Simulation summary

BeNaAs [P$\bar{6}$m2] by GGA-PBEsol (remark: doubtful) -> ε(0) 11.9
Sn$_{2}$ZnCdO$_{6}$ [R3] by r²SCAN -> average electron effective mass 0.21 m0
MoCa$_{3}$O$_{6}$ [C2/m] by DD-RSH-CAM -> calculated energy band gap 4.83 eV
Al$_{2}$GaInSb$_{4}$ [Cm] by LDA (remark: doubtful: it includes the strain energy of another functional's geometry) -> formation energy from the elements -0.12 eV/atom
ordered Mg$_{0.2}$Cd$_{0.8}$O [I$\bar{4}$], ε_[001] = -2.25%, uniaxial by HSE -> min. optical phonon freq. at Γ (imag. as negative) 87.60 1/cm
PdIrLa$_{2}$ [Amm2] by GGA-PBEsol -> min. optical phonon freq. at Γ (imag. as negative) 60.97 1/cm, electron-phonon interaction constant lambda 0.368, conduction-electron mean free path at room temperature 7.125 nm
YAgSeS [P3m1] by HSE -> calculated energy band gap 2.65 eV
scheelite-type VYO$_{4}$ by TM -> energy per atom referenced to the I41/amd structure 3.63 meV atom⁻¹